Calculated properties

At the PBE0 level, pyrite-type O2Si (at 1.5 GPa) shows a lowest optical phonon at the zone centre (negative if imaginary) of 345.6 cm⁻¹.

According to DFT-HSE06, Ag3Au2 (C2/m) has a theoretical band gap of 0.00 eV.

At the DFT-HSE06 level, Ag2GeHgTe4 (I-4) shows a volume of 32.4 Å³/atom.

According to DFT (LDA), MoSi2Zr (Pmc2_1) has a density of states within about 0.4 eV of the Fermi level of 0.704 states/eV per atom.

According to DFT-PBEsol, Al8Cu2RhTi (P422) has an energy of formation of -0.24 eV/atom.

At the DFT-r2SCAN level, ZnPbSn2P3Sb (P1) (+1% biaxial strain in the (100) plane, other dimensions held) shows a mean distance to the nearest neighbour of 2.552 Å, a shortest distance from Pb to its first shell of neighbours of 2.847 Å and a longest distance from Pb to its first shell of neighbours of 2.987 Å.

According to DFT (LDA), BaNiZnCl6 (P312) has a volume of 24.0 Å³/atom.

According to vdW-DF3-opt2, CuGePS (R3m) has a theoretical band gap of 0.00 eV.

According to DFT-r2SCAN, Au2SrZn (R-3m) has a density of states within about 0.2 eV of the Fermi level of 0.365 states/eV per atom, a mean Fermi velocity of 8.551 10⁵ m/s, a Drude plasma energy (mean over directions) of 6.006 eV, a Drude plasma energy (in the basal plane) of 6.928 eV, a Drude plasma energy (along c) of 3.496 eV and a resistivity times mean free path, ρλ (mean over directions) of 13.82 10⁻¹⁶ Ω m².

According to DFT-HSE06, zinc-blende ZnSe (F-43m) has a theoretical smallest direct gap of 2.426 eV. In the lab, ZnSe (F-43m) shows a band gap of 2.58 eV (sphalerite, at Γ).

According to PET-OMat-S (machine-learned potential), KAg2SbSe4 (I-42m) has a volume of 30.3 Å³/atom.

At the HSE12s level, AcLaS4Tl2 (P2/m) (remark: doubtful) shows a mean electron mass of 1.33 m_e.

According to HISS, Hf3InV2 (Cmmm) has a theoretical band gap of 0.00 eV.

At the MACE-MPA-0+D3(BJ) (machine-learned potential) level, La2YScO6 (P-6m2) shows a volume of 19.7 Å³/atom.

According to SG4, bcc SeF6 (Im-3m) has a theoretical smallest direct gap of 4.545 eV.

At the DFT (LDA) level, As3Fe4PTe4 (P1) (remark: doubtful: it includes the strain energy of another functional's geometry) shows an energy of formation of -0.43 eV/atom.

According to AM05, LaCuN (P4/nmm) has a volume of 16.5 Å³/atom.

At the SG4 level, Ca2CdSi2Zn (C2/m) shows an energy of formation of -0.40 eV/atom.

At the MS-PBEl level, LuScTi4Co6 (I4/mmm) shows a net moment of 0.37 μB/atom.

According to OFR2, Cd2GeP4Sn (I-4) (+3.6% biaxial strain in the (100) plane, other dimensions held) has a theoretical band gap of 0.36 eV.

At the DFT-PBEsol level, As2B7Sb5 (R3m) shows a transverse speed of sound in a polycrystal of 3.961 km/s and an elastic Debye temperature of 509.0 K.

At the DFT-HSE06 level, In4AlGaAs4Sb2 (P1) shows a theoretical band gap of 0.43 eV.

According to DFT-r2SCAN, ordered Si1.5Ge0.5C (Imm2) has an energy of formation of 0.09 eV/atom.

At the r²SCAN+rVV10 level, AlIn3N7Sc3 (R3m) shows a theoretical smallest direct gap of 2.074 eV.

At the DSH+SOC level, Ga2TaAsO8 (Cmmm) shows a theoretical band gap of 4.10 eV.

At the optB86b-vdW level, MnPdSi2Sr (F222) shows a theoretical band gap of 0.00 eV.

At the rSCAN level, Pt2Se6Sn (R-3) shows a theoretical band gap of 0.57 eV.

According to SevenNet-l3i5 (machine-learned potential), C2NTi3 (P-3m1) (+0.8% uniaxial strain along [1-100]) (remark: without LO-TO splitting) has a top optical phonon of 660 cm-1.

At the G0W0+BSE level, AlO4Sb (Cmcm) shows a binding energy of the lowest direct exciton of 0.525 eV and a refractive index at 589 nm with excitons of 1.898.

At the rVV10 level, SeTe7TiZr3 (Pm) (remark: without LO-TO splitting) shows a top optical phonon of 232 cm-1.

At the DFT-r2SCAN level, Cu2ZnGeTe4 (I-42m) (-1.5% uniaxial strain along [100]) shows an energy relative to the unstrained cell of 0.881 meV/atom and a uniaxial stress, positive in tension of -0.684 GPa.

At the DFT-r2SCAN level, Cu3SSe3Ta (R3m) shows a density of 5.984 g/cm³, a mean distance to the nearest neighbour of 2.364 Å, a lattice constant a of 7.889 Å, a lattice constant c of 9.893 Å and a mean distance from the Cu site to its 4 nearest neighbours of 2.427 Å.